Crystal & Space group & Case & Method & Remark & Result \\
\hline
SeTe$_2$ & P1 & - & LDA & doubtful: the gap is so narrow that the bands may be crossed or inverted & theoretical smallest direct gap 0.097 eV \\
Mg$_3$STe$_2$ & Imm2 & - & HISS+SOC & - & theoretical smallest direct gap 3.183 eV \\
Li2MgSnSe2Te2 & C2 & - & HSE06 & - & theoretical smallest direct gap 2.121 eV; hole mass (harmonic mean over directions) 0.664 m_e \\
Ga$_2$AlPAs$_2$ & P3m1 & (0001) biaxial strain, ε = +1.5% & GGA-PBEsol & - & theoretical smallest direct gap 0.871 eV \\